{"formula": "F at the Σ7 (321)[-111] symmetric tilt grain boundary in fcc Ir", "case": "substituting for Ir, 1.21 solute atoms per nm²", "xc": "PBEsol + SOC + Landauer transport", "remark": "the same calculation in r2SCAN missed its lab check on pure metals' clean boundaries; may not be converged", "solute-induced increase in specific grain boundary resistance [fΩ m²]": 0.021, "resistance–area product (RA) [fΩ m²]": 0.764, "mean reflection coefficient for electrons [%]": 59.4, "Landauer–Büttiker conductance per unit area [×10¹⁵ S/m²]": 0.7770}
{"formula": "Ta at the Σ9 (114)[1-10] symmetric tilt grain boundary in bcc W", "case": "substituting for W, 1.17 solute atoms per nm²", "xc": "PBEsol + Landauer transport", "remark": "the same calculation in r2SCAN missed its lab check on pure metals' clean boundaries; may not be converged", "solute-induced increase in specific grain boundary resistance [fΩ m²]": -0.010, "resistance–area product (RA) [fΩ m²]": 1.22, "mean reflection coefficient for electrons [%]": 53.7, "Landauer–Büttiker conductance per unit area [×10¹⁵ S/m²]": 0.4410}
{"formula": "Ag at the Σ7 (0001) twist grain boundary in hcp Ru", "case": "substituting for Ru, 2.26 solute atoms per nm²", "xc": "LAK + Landauer transport", "remark": "the same calculation in r2SCAN missed its lab check on pure metals' clean boundaries; the solute changed the boundary's structure; may not be converged", "solute-induced increase in specific grain boundary resistance [fΩ m²]": 0.049, "resistance–area product (RA) [fΩ m²]": 0.683, "mean reflection coefficient for electrons [%]": 53.6, "Landauer–Büttiker conductance per unit area [×10¹⁵ S/m²]": 0.7856}
{"formula": "Mg substituting for Cu at the Σ5 (310)[001] symmetric tilt grain boundary in θ-CuAl2", "case": "GB solute coverage = 1.1 atoms nm⁻²", "xc": "PBEsol + Landauer transport", "remark": "the same calculation in r2SCAN missed its lab check on pure metals' clean boundaries; may include another fault beside the boundary; may not be converged", "solute-induced increase in specific grain boundary resistance [fΩ m²]": 0.078, "resistance–area product (RA) [fΩ m²]": 0.525, "mean reflection coefficient for electrons [%]": 33.4, "Landauer–Büttiker conductance per unit area [×10¹⁵ S/m²]": 0.6367}
{"formula": "Ni substituting for Al at the Σ3 (111)[1-10] symmetric tilt grain boundary in CsCl-type RuAl", "case": "GB solute coverage = 1.62 atoms nm⁻²", "xc": "PBEsol + Landauer transport", "remark": "the same calculation in r2SCAN missed its lab check on pure metals' clean boundaries; may not be converged; its magnetic state is unsure", "solute-induced increase in specific grain boundary resistance [fΩ m²]": 0.26, "resistance–area product (RA) [fΩ m²]": 1.76, "mean reflection coefficient for electrons [%]": 70.9, "Landauer–Büttiker conductance per unit area [×10¹⁵ S/m²]": 0.4033}